| Formula | System | Functional | Remark | Result |
|---|---|---|---|---|
| amorphous oxide of In and Zn in the atomic ratio 5:1 | In atom (bonded to 5 O; 3.15 Å from the defect) at interstitial H (charge -1; as H on metal; nearest metals Zn at 1.7 Å, In at 1.9 Å, In at 2.3 Å, In at 3.1 Å and In at 3.4 Å) | LAK on r²SCAN geometries | such values missed their lab check, which had only other elements; a learned potential made the glass; usually not the lowest form at this charge | quadrupole coupling C_Q of ¹¹⁵In 144 MHz |
| amorphous oxide of In and Ga in the atomic ratio 2:1 | In atom (bonded to 5 O and 1 H; to 6 O without the defect; 2.20 Å from the defect) at an O vacancy holding two H (charge 0; as two H on metals; the missing O was bonded to 2 In and 2 Ga; nearest metals Ga at 2.0 Å, Ga at 2.0 Å, In at 2.6 Å, In at 2.6 Å and Ga at 3.5 Å) | DFT-r2SCAN | such values missed their lab check, which had only other elements; a learned potential made the glass | quadrupole coupling C_Q of ¹¹⁵In -233 MHz; field-gradient asymmetry η 0.63 |
| amorphous In-Ga-Zn oxide (In:Ga:Zn = 3:2:1) | In atom (bonded to 5 O at 2.02 to 2.38 Å), defect-free, quenched sample 7 | HSE06 on r²SCAN geometries | such values missed their lab check, which had only other elements; a learned potential made the glass | quadrupole coupling C_Q of ¹¹⁵In 225 MHz |
| amorphous oxide of In and Zn in the atomic ratio 2:1 | In atom (bonded to 6 O; 2.88 Å from the defect) at interstitial H (charge -1; as a hydroxyl; nearest metals Zn at 2.5 Å, Zn at 2.6 Å, In at 2.7 Å, In at 2.8 Å and In at 2.9 Å) | DFT-r2SCAN | such values missed their lab check, which had only other elements; a learned potential made the glass; metals trap two of the electrons, and in HSE06 such forms are almost never as stable as charge +1; includes a lasting rearrangement of the glass | quadrupole coupling C_Q of ¹¹⁵In -189 MHz; field-gradient asymmetry η 0.23 |
| amorphous InGaZnO_x (In/Ga/Zn molar ratio 10/1/1) | In atom (bonded to 6 O; 3.92 Å from the defect) at interstitial H (charge -1; as H on metal; nearest metals In at 1.8 Å, Zn at 2.7 Å, In at 2.9 Å, In at 3.3 Å and Ga at 3.3 Å) | HSE06 on r²SCAN geometries | such values missed their lab check, which had only other elements; a learned potential made the glass; the structure isn't a minimum in HSE06; usually not the lowest form at this charge | quadrupole coupling C_Q of ¹¹⁵In -208 MHz |
| amorphous InGaZnO_x (In/Ga/Zn molar ratio 4/1/1) | In atom (bonded to 6 O and 1 H; to 6 O without the defect; 2.35 Å from the defect) at interstitial H (charge -1; as H on metal; nearest metals Zn at 1.6 Å, In at 2.4 Å, Ga at 2.9 Å, In at 3.0 Å and In at 3.0 Å) | LAK on r²SCAN geometries | such values missed their lab check, which had only other elements; a learned potential made the glass; usually not the lowest form at this charge | quadrupole coupling C_Q of ¹¹⁵In 260 MHz |
| amorphous InGaZnO_x (In/Ga/Zn molar ratio 5/1/6) | In atom (bonded to 5 O at 2.06 to 2.43 Å), quenched, defect-free, sample ID 7 | HSE06 on r²SCAN geometries | such values missed their lab check, which had only other elements; a learned potential made the glass | quadrupole coupling C_Q of ¹¹⁵In 80 MHz |
| amorphous oxide of In and Ga in the atomic ratio 1:1 | In atom (bonded to 5 O at 2.07 to 2.21 Å), quenched, defect-free, sample ID 7 | DFT-r2SCAN | such values missed their lab check, which had only other elements; a learned potential made the glass | quadrupole coupling C_Q of ¹¹⁵In 180 MHz; field-gradient asymmetry η 0.15 |
| amorphous oxide of In and Zn in the atomic ratio 1:2 | In atom (bonded to 5 O; 2.68 Å from the defect) (the higher in coupling of 2 such) at interstitial H (charge -1; as a hydroxyl; nearest metals Zn at 2.5 Å, Zn at 2.6 Å, Zn at 2.6 Å, In at 2.7 Å and In at 2.7 Å) | LAK on r²SCAN geometries | such values missed their lab check, which had only other elements; a learned potential made the glass; it may ionize in a larger cell; metals trap two of the electrons, and in HSE06 such forms are almost never as stable as charge +1; includes a lasting rearrangement of the glass | quadrupole coupling C_Q of ¹¹⁵In 464 MHz |
| amorphous InGaZnO_x (In/Ga/Zn molar ratio 2/1/2) | In atom (with a share of the trapped electrons; neighbours O at 2.14, 2.20 and 2.27 Å; nearest metal In at 2.84 Å; 3.62 Å from the defect) at interstitial H (charge -1; as a hydroxyl; nearest metals Zn at 2.5 Å, In at 2.7 Å, In at 2.8 Å, In at 3.0 Å and Zn at 3.1 Å) | DFT-r2SCAN | such values missed their lab check, which had only other elements; a learned potential made the glass; metals trap two of the electrons, and in HSE06 such forms are almost never as stable as charge +1; includes a lasting rearrangement of the glass | quadrupole coupling C_Q of ¹¹⁵In -306 MHz; field-gradient asymmetry η 0.67 |
| amorphous In-Ga oxide (In:Ga = 3:1) | In atom (bonded to 5 O; 2.86 Å from the defect) at interstitial H (charge -1; as a hydroxyl; nearest metals Ga at 2.4 Å, In at 2.6 Å, In at 2.7 Å, In at 2.8 Å and In at 2.9 Å) | HSE06 on r²SCAN geometries | such values missed their lab check, which had only other elements; a learned potential made the glass; metals trap two of the electrons, and in HSE06 such forms are almost never as stable as charge +1; includes a lasting rearrangement of the glass | quadrupole coupling C_Q of ¹¹⁵In 404 MHz |
| amorphous In2O3 | In atom (neighbours O at 2.06, 2.10, 2.16, 2.16 and 2.31 Å; nearest metal In at 3.13 Å; 2.87 Å from the defect) at interstitial H (charge +1; as a hydroxyl; nearest metals In at 2.6 Å, In at 2.7 Å, In at 2.8 Å, In at 2.9 Å and In at 2.9 Å) | HSE06 on r²SCAN geometries | such values missed their lab check, which had only other elements; a learned potential made the glass | quadrupole coupling C_Q of ¹¹⁵In -329 MHz; field-gradient asymmetry η 0.52 |